Calculations on cubic spinel ZnGa2O4 (+1.5% biaxial strain in the (001) plane, other dimensions held) with GFN1-xTB (tight binding) yield an E_strain of 3.083 meV per atom and an average in-plane normal stress (+ tensile, − compressive) of 2.709 GPa.

With r2SCAN, we obtain for hexagonal Ba5As3 in P6_3/mcm a lattice parameter along the a axis of 9.507 Å, a lattice constant c of 7.752 Å, a density of 4.988 g/cc, an average nearest-neighbor distance of 3.339 Å, a min. As–1NN distance of 3.280 Å and a maximum distance from As to its first-shell neighbors of 3.516 Å.